DFT results

Calculations on ordered GaTe0.625Se0.375 (Pm) (ordered Pm structure with 47% unlike-atom pairs) with PET-OMat-S+D3(BJ) (machine-learned potential) yield an energy measured from that of the Pm ordering with an unlike-pair fraction of 36% of -6.849 meV/atom.